DFT results

Compound	System	Method	Remark	Result
HfF4 adsorbed on α-cristobalite SiO2(101) with 2.4 OSiMe3 and 2.4 OH per nm²	coverage 0.61 per nm², intact	r2SCAN+rVV10	distant slab atoms move, so it may depend on the cell's size; one of several forms of this termination	surface deformation energy 0.27 eV; E$_{def}$(adsorbate) 0.33 eV; interaction energy between the distorted adsorbate and distorted surface -1.84 eV; nonlocal correlation contribution to the adsorption energy (dispersion) -0.40 eV; ΔZPE of adsorption 0.03 eV; highest adsorbate harmonic frequency 678 1/cm
H$_{2}$O adsorbed on H-terminated Si(110), with one H on each top Si atom	molecularly adsorbed at 0.80 per nm²	r2SCAN+rVV10	-	surface deformation energy 0.01 eV; E$_{def}$(adsorbate) 0.00 eV; interaction energy between the distorted adsorbate and distorted surface -0.15 eV; nonlocal correlation contribution to the adsorption energy (dispersion) -0.06 eV; ΔZPE of adsorption 0.03 eV; highest adsorbate harmonic frequency 3890 1/cm
adsorbed HCl on rutile TiO$_{2}$(110) after fluorination to 5.2 terminal plus 5.2 bridging F per nm²	molecularly adsorbed at 0.87 per nm²	r2SCAN+rVV10	the surface is metastable, as it has a lower form	surface deformation energy 0.01 eV; E$_{def}$(adsorbate) 0.00 eV; interaction energy between the distorted adsorbate and distorted surface -0.23 eV; nonlocal correlation contribution to the adsorption energy (dispersion) -0.10 eV; ΔZPE of adsorption 0.03 eV; highest adsorbate harmonic frequency 2905 1/cm
1,2,4-triazole adsorbed on hydroxylated α-Al2O3(0001), with 15.3 bridging OH per nm²	molecularly adsorbed at 0.73 per nm²	r2SCAN+rVV10	-	surface deformation energy 0.15 eV; E$_{def}$(adsorbate) 0.09 eV; interaction energy between the distorted adsorbate and distorted surface -1.09 eV; nonlocal correlation contribution to the adsorption energy (dispersion) -0.20 eV
GeCl$_{4}$ adsorbed on hydroxylated monoclinic HfO$_{2}$($\bar{1}$11) with 2.3 × 10¹⁴ terminal and 2.3 × 10¹⁴ bridging OH per cm²	molecularly adsorbed at 0.76 per nm²	r2SCAN+rVV10	at best metastable, as a reacted form is lower in r2SCAN+rVV10	surface deformation energy 1.99 eV; E$_{def}$(adsorbate) 3.07 eV; interaction energy between the distorted adsorbate and distorted surface -6.59 eV; nonlocal correlation contribution to the adsorption energy (dispersion) -0.57 eV; ΔZPE of adsorption 0.03 eV; highest adsorbate harmonic frequency 372 1/cm
N$_{2}$O adsorbed on the clean TiN(100) surface	molecularly adsorbed at 0.86 per nm²	r2SCAN+rVV10	at best metastable, as a reacted form is lower in r2SCAN+rVV10	surface deformation energy 1.21 eV; E$_{def}$(adsorbate) 1.83 eV; interaction energy between the distorted adsorbate and distorted surface -4.30 eV; nonlocal correlation contribution to the adsorption energy (dispersion) -0.21 eV; ΔZPE of adsorption 0.00 eV; highest adsorbate harmonic frequency 1654 1/cm
O2 adsorbed on bare Ni(111)	coverage 1.20 per nm², intact	r2SCAN+rVV10	at best metastable, as a reacted form is lower in r2SCAN+rVV10	surface deformation energy 0.12 eV; E$_{def}$(adsorbate) 1.42 eV; interaction energy between the distorted adsorbate and distorted surface -3.31 eV; nonlocal correlation contribution to the adsorption energy (dispersion) -0.18 eV; ΔZPE of adsorption 0.04 eV; highest adsorbate harmonic frequency 717 1/cm
(2,4-dimethylpentadienyl)(ethylcyclopentadienyl)ruthenium adsorbed on β-Si3N4(0001) with 6.0 NH2 and 6.0 NH per nm²	molecularly adsorbed at 0.67 per nm²	r2SCAN+rVV10	-	surface deformation energy 0.01 eV; E$_{def}$(adsorbate) 0.03 eV; interaction energy between the distorted adsorbate and distorted surface -0.76 eV; nonlocal correlation contribution to the adsorption energy (dispersion) -0.50 eV